Computed values

formula & symmetry & theory & shear elastic modulus [GPa] & Young's modulus E [GPa] \\
\hline
Gd2TiO5 & Pnma & r2SCAN meta-GGA & 66 & 172 \\
CoPtP & Pnma & r2SCAN meta-GGA & 76 & 196 \\
Ba2Cu2Ga & Immm & DFT (PBEsol) & 12 & 32 \\
CaNi$_4$O$_8$ & R$\bar{3}$m & r2SCAN+U+rVV10 & 60 & 153 \\
GdGe14NaO48Ti16 & R3, #146 & r2SCAN+U+rVV10 & 31 & 79 \\
LaNi$_9$Ge$_2$ & I4$_1$/amd & r2SCAN meta-GGA & 71 & 186 \\
LiSrZnAlO4 & I-4 & r2SCAN meta-GGA & 51 & 131 \\
TiMoN$_2$ & Pnma & DFT (PBEsol) & 212 & 525 \\